Calculated properties

Q: What does optB88-vdW//rev-vdW-DF2 give for HCOOH adsorbed on Ir(111) precovered with 2.9 PF3 per nm² (1.03 nm² cell) (remark: the same calculation in rev-vdW-DF2 missed its lab check on clean surfaces)?
A: The adsorption energy E_ads (negative = bound) is -0.81 eV and the shift in adsorption energy vs. the clean surface (positive if weaker) is -0.06 eV.

Task: estimate the HISS result for V_O near the interface of orthorhombic Hf0.5Zr0.5O2 with its (100) face on amorphous Al2O3 (1.3 Å into the amorphous Al2O3 from interface 1, total charge 0, reaction: the O vacancy + H2 → 2 H on its cations) (remark: one path at one site in one model; not checked against measurements).
Answer: relative energy of the transition state (zero: separated neutral site and H2 gas molecule) 1.67 eV and energy of the final state with respect to the neutral site plus free H2 -0.68 eV

Q: What does PBEsol on HSE06 geometries give for a cobalt substitutional on gallium in ZB gallium arsenide (charge -1, spin 3/2, about Td symmetry, nucleus: As with 4 Ga at 2.45 to 2.46 Å, 6.18 Å from the atom with the most spin, mean of 12 alike) (remark: the isotropic part lacks core polarization; in a test radical the isotropic part was over 25% off the all-electron value)?
A: The ⁷⁵As isotropic hfcc is 9.95 MHz and the b(⁷⁵As) (anisotropic hf term, A∥ = a + 2b) is 1.70 MHz.

Task: estimate the r2SCAN+rVV10 result for a polar tetragonal (P4mm) BaTiO3(001) slab between the (001) faces of two short-circuited platinum electrodes (17-cation-plane film, TiO2-ended, fcc Pt epitaxially strained to the film, abrupt interfaces, one polar domain, outermost cation layer at the top interface 100 % Hf, positive bound charge at the top interface, planes numbered from the negatively charged bottom interface) (remark: not checked against measurements).
Answer: DOS at the Fermi level in cation layer 13 0.00044 per eV per cation, DOS at the Fermi level in cation layer 14 0.00015 per eV per cation, DOS at the Fermi level in cation layer 15 0.011 per eV per cation, DOS at the Fermi level in cation layer 16 0.013 per eV per cation and DOS at the Fermi level in cation layer 17 0.075 per eV per cation

Task: estimate the harmonic transition-state theory on rev-vdW-DF2 result for the reaction AlH(N(CH3)2)2* → Al(N(CH3)2)2* + H* on Al-terminated NiAl(100) (remark: this method missed its lab check on barriers).
Answer: log10 of the rate constant of the forward reaction in s⁻¹ at 200 °C 7.7, log10 of the rate constant of the forward reaction in s⁻¹ at 300 °C 8.7, log10 of the rate constant of the forward reaction in s⁻¹ at 400 °C 9.4, 300 °C reverse rate constant per site at unit coverages, log10(k/s⁻¹) 9.1 and log10 of the reactive sticking coefficient at 300 °C 0.0

Task: estimate the r2SCAN+rVV10 on rescaled r2SCAN geometries result for diffusion of interstitial phosphorus in molybdenum mononitride (space group Pnma) (stable configuration: substitutional P on the N sublattice plus the ejected N atom) (remark: not checked against measurements; the small cell strains the interstitial, raising its energy; the small cell strains the saddle, raising its energy; a lower path may have been missed; reaching this path from the most stable site may cost more).
Answer: activation barrier for 3D migration neglecting zero-point vibrational energy 3.92 eV and 3D diffusion barrier with r2SCAN zero-point correction 3.91 eV

Task: estimate the RPBE//rev-vdW-DF2 result for the reaction Al(C2H5)I2* → AlI2* + C2H5* on Al-terminated D0₂₃-ZrAl3(110) (remark: the saddle has no imaginary mode on a rigid slab).
Answer: energy barrier for the surface reaction from the adsorbed initial state 0.29 eV and transition-state energy relative to the gas-phase reactant -0.82 eV

Task: estimate the r2SCAN ΔSCF result for a Ga atom (with a share of the trapped electrons; neighbours O at 1.91, 1.93 and 1.95 Å; nearest metal Zn at 2.52 Å; 2.56 Å from the defect) at interstitial H (charge -1; as a hydroxyl; nearest metals Zn at 2.4 Å, Ga at 2.6 Å, Zn at 2.6 Å, Ga at 2.7 Å and Zn at 2.8 Å) in In-Ga-Zn oxide (amorphous, 1:1:4 metal atomic ratio) (remark: not checked against measurements; a learned potential made the glass; the structure isn't a minimum in HSE06; it may ionize in a larger cell; metals trap two of the electrons, and in HSE06 such forms are almost never as stable as charge +1; includes a lasting rearrangement of the glass; without the cell's charged background, about 0.2 eV higher per unit of positive charge).
Answer: Ga 2p XPS binding energy shift vs. the mean over Ga atoms in the defect-free film -0.75 eV

Task: estimate the r2SCAN+rVV10 result for an AbbA CbbC In2SeTe homobilayer of GaSe-type layers, sequence Te-In-In-Se / Se-In-In-Te from the bottom up (atomic planes listed from the bottom, A/B/C for anions and a/b/c for cations) (remark: not checked against measurements).
Answer: energy difference from the AbbA BaaB stacking -3.97 meV per unit cell, d_int (distance between the layers' facing atomic planes) 2.978 Å, rigid-layer shear mode frequency 14.5 cm^-1 and interlayer breathing mode frequency in the rigid-layer approximation 20.9 cm^-1

Q: What does binary-encounter-Bethe (BEB) theory on G0W0 levels//ωB97X-D3(BJ) give for gaseous AsMe2(OSiMe3) (name: dimethyl(trimethylsiloxy)arsine) (remark: not checked against measurements)?
A: The kiz (Maxwellian, Te = 2 eV) is 6.4e-16 m³/s, the kiz (Maxwellian, Te = 3 eV) is 5.2e-15 m³/s, the kiz (Maxwellian, Te = 5 eV) is 3.4e-14 m³/s and the kiz (Maxwellian, Te = 10 eV) is 1.8e-13 m³/s.

Task: estimate the DFT-r2SCAN result for an H atom (of a hydroxyl; nearest O at 0.976 and 1.87 Å; its O has Ga at 1.87 Å (which has 4 O), Zn at 2.03 Å (4 O)) at interstitial H (charge -1; as a hydroxyl; nearest metals Ga at 2.3 Å, Zn at 2.4 Å, Ga at 2.6 Å, Ga at 2.7 Å and Zn at 2.8 Å) in amorphous gallium zinc oxide with an atomic Ga:Zn ratio of 1:2 (remark: such values missed their lab check, which had only other elements; a learned potential made the glass; it may ionize in a larger cell; metals trap two of the electrons, and in HSE06 such forms are almost never as stable as charge +1).
Answer: ²H quadrupolar coupling constant (C_Q) 0.258 MHz and electric field gradient asymmetry parameter 0.12

Q: What does RPBE//r2SCAN+rVV10 give for the removal of one surface atom as GaF3(g) on GaN(10-10) with NH2 singly capping each uppermost Ga and H singly capping each uppermost N, 4.1 NH2 per nm² of which are substituted by F (0.99 nm² surface cell) (remark: not checked against measurements; an upper bound)?
A: The ΔE_removal at the most favorable site found, with any ligands drawn from the surface is 5.59 eV.

Q: What does r2SCAN on HSE06 geometries give for an yttrium substitutional on hafnium complexed with an aluminum substitutional on hafnium in ferroelectric orthorhombic hafnia (charge -1, spin 1/2, about C1 symmetry, nucleus: O with 1 Al at 1.99 Å, 2 Hf at 2.06 to 2.19 Å and 1 O at 2.28 Å, 2.28 Å from the atom with the most spin) (remark: this charge is never the stable one; the electron may be partly the host's own)?
A: The nuclear quadrupole coupling constant of ¹⁷O is -3.53 MHz and the Voronoi atomic spin population ρ is 0.281 electrons.

Q: What does harmonic transition-state theory on r2SCAN+rVV10//rev-vdW-DF2 give for the dissociation of adsorbed SiHCl3 into adsorbed SiHCl2 and Cl on F-covered, Si-terminated tetragonal WSi2(112) (14.5 F nm⁻²) (surface cell area 1.24 nm²) (remark: the same calculation in rev-vdW-DF2 missed its lab check on clean surfaces' barriers; the layer has a lower arrangement that the search missed; the surface itself rearranges; counts from the reactant's rearranged layer; the top may be too high, as its layer is in a higher form than the reactant's; may include a further rebuilding of the surface; only an estimate, as no saddle converged)?
A: The log10 of the probability of reaction per impinging gas molecule at 300 °C, provided the layer does not block it is -23.3.

Task: estimate the TASK on r2SCAN+rVV10 geometries result for the short-circuited W(110)/Pca2_1-HfO2(001)/W(110) heterostructure (8 cation planes thick, bcc W strained to fit the film, abrupt single-domain model, polarization counted from cubic fluorite, with 1/2 O added and 1/2 H added for each outermost cation at its top interface, polarized toward the top interface) (remark: not checked against measurements).
Answer: Ez in the film (+z along the out-of-plane polarization) 1.6 MV/cm

Task: estimate the DFT-PBEsol result for (001) cleavage of iron palladium (space group P4/mmm) (Strukturbericht L1_0, initial layer spacing d = 1.86 Å across the cut, half-crystals ending in Fe and Pd respectively).
Answer: unrelaxed separation energy at an opening displacement of 1.4 Å 3.330 J m-2, unrelaxed separation energy at an opening displacement of 1.9 Å 4.004 J m-2, unrelaxed separation energy at an opening displacement of 2.6 Å 4.451 J m-2, unrelaxed separation energy at an opening displacement of 3.6 Å 4.629 J m-2 and rigid separation energy in the large-separation limit 4.669 J m-2

Q: What does DFT-PBEsol give for polar orthorhombic (Pca21) Hf0.5Zr0.5O2 with La on 12.5% of the cation sites and compensating vacancies on 3.12% of the O sites (clamped to the polar phase's (001) plane at 0% biaxial strain, in its own lowest orientation, one quasi-random Hf14Zr14La4O62 cell) (remark: not checked against measurements)?
A: The smallest of the three pseudocubic lattice parameters is 5.106 Å, the median of the three pseudocubic lattice parameters is 5.151 Å and the long-axis lattice parameter of the pseudocubic cell is 5.279 Å.

Task: estimate the DFT-r2SCAN result for the Si-F complex (substitutional Si and off-center substitutional F on two Ru sites) in ruthenium (space group P63/mmc) (96-site cell, d_pair = 2.38 Å, site-to-site distance 2.65 Å, no host neighbors in common, CN(F–Ru) = 2) (remark: this method missed its lab check on indium's pairs in Cu and Ag; may include binding to the vacancy beside F; the interaction reaches far, so further shells and periodic images may matter).
Answer: binding energy of the complex (positive if association is favoured) 0.408 eV

Task: estimate the DFT-r2SCAN result for an In atom (bonded to 5 O; to 6 O without the defect; 3.44 Å from the defect) at an O vacancy holding one H (charge -1; as H on metal; the missing O was bonded to 2 In and 2 Ga; nearest metals Ga at 1.7 Å, Ga at 1.9 Å, In at 2.9 Å, In at 3.4 Å and In at 3.4 Å) in In-Ga-Zn oxide (amorphous, 3:2:1 metal atomic ratio) (remark: not checked against measurements; a learned potential made the glass; it may ionize in a larger cell; metals trap two of the electrons, and in HSE06 such forms are almost never as stable as charge +1; includes a lasting rearrangement of the glass; without the cell's charged background, about 0.2 eV higher per unit of positive charge; with the core hole its sign may differ).
Answer: initial-state In 1s core-level binding energy shift relative to the In average in the defect-free film 0.38 eV and In 1s binding energy shift in the initial-state approximation, relative to the same atom without the defect 0.25 eV

Q: What does DFT-HSE06 give for an O vacancy near the interface of HfO2 on GaN(0001) (0.8 Å into the amorphous HfO2 from interface 1, the Ga face, (0001), of GaN against HfO2, at a site bonded to 1 Ga + 2 Hf) (remark: one site in one model; one charge is only metastable; this method missed its lab check; includes rebonding)?
A: The defect transition level above the valence band of GaN for charge -2 → -1, without lattice relaxation after the transition is 3.58 eV, the structural relaxation energy after vertical charging, q = -2 to q = -1 is 0.66 eV and the mass-weighted structural difference between the equilibrium geometries in charge states -1 and -2 is 6.6 amu^½ Å.

Q: What does RPBE//rev-vdW-DF2 give for the reaction Si2H6* → 2 SiH3* on Co/Si-terminated CoSi(100) precovered with 1.9 (Cp) per nm² (surface cell area 1.56 nm²) (remark: not checked against measurements; it may split as it lands)?
A: The reaction energy at infinite separation of the adsorbed species is -0.27 eV.

Q: What does LC-ωPBE-D3(BJ)/SMD//B3LYP-D4 give for the cleavage of the Ge–Si bond by aqueous NH2O⁻ in the Ge(OH)3-SiH3 cluster model of SiGe (3 additional explicit H₂O, etchant at 1 mol L⁻¹, associative reaction path) (remark: this method missed its lab check)?
A: The product-complex free energy at 25 °C, referenced to the free reactants is -28.1 kJ/mol.

Q: What does r2SCAN+rVV10//rev-vdW-DF2 give for AlI3 adsorbed on Al/Co-terminated CoAl(110) precovered with 17.6 Co per nm² (0.91 nm² cell) (remark: the same calculation in rev-vdW-DF2 missed its lab check on clean surfaces; the energy of spin polarization is rev-vdW-DF2's; a pose with a barely broken bond is lower; close to its periodic image, so may depend on the cell's size; an adsorbate has partly split; an adsorbed state may be short-lived; it may split as it lands; a ligand has nearly left the adsorbed molecule; the slab's lower magnetic state isn't used)?
A: The adsorption energy E_ads (negative = bound) is -4.80 eV.

Task: estimate the DFT-HSE06 result for the silver interstitial in 2H-molybdenum ditelluride (space group P63/mmc) (remark: this charge state isn't settled).
Answer: minimum Ag–Te interatomic distance in charge state -1 2.82 Å